Simulation summary

Compound; Case; Method; Remark; Intrinsic coercive field from the path's steepest slope (forward) [MV/cm]; Intrinsic coercive field from the path's steepest slope (backward) [MV/cm]
polar orthorhombic (Pca21) Hf0.5Zr0.5O2 with Mg on 6.25% of the cation sites and compensating vacancies on 3.12% of the O sites; mechanically free, single SQS configuration Hf15Zr15Mg2O62, uniform polarization flip, spacer layers turn polar and polar layers turn into spacers; DFT-LDA; "the same calculation in r2SCAN+rVV10 missed its lab check; real films switch at far lower fields"; 9.6; 4.2
polar orthorhombic (Pca21) Hf0.5Zr0.5O2 with Ga on 6.25% of the cation sites and compensating vacancies on 1.56% of the O sites; uniform switching through the tetragonal structure, (111) film, ε_biax = 0%, one quasirandom Hf15Zr15Ga2O63 cell; r²SCAN; "the same calculation in r2SCAN+rVV10 missed its lab check; the tetragonal structure is distorted; real films switch at far lower fields"; 7.8; 4.0
polar orthorhombic (Pca21) HfO2 with Ca on 3.12% of the cation sites and compensating vacancies on 1.56% of the O sites; (111)-oriented film at +1% epitaxial strain, biaxial, one Hf31CaO63 special quasirandom structure, uniform switching in which polar layers become spacers and vice versa; r2SCAN+rVV10; "this method missed its lab check; another path to the same state is lower; real films switch at far lower fields"; 15.2; 14.3
polar orthorhombic (Pca21) Hf0.5Zr0.5O2 with La on 12.5% of the cation sites and Nb on 12.5% of the cation sites; stress-free, one quasi-random Hf12Zr12La4Nb4O64 cell, uniform polarization reversal through the tetragonal structure; r2SCAN+rVV10; "this method missed its lab check; real films switch at far lower fields"; 4.0; 6.6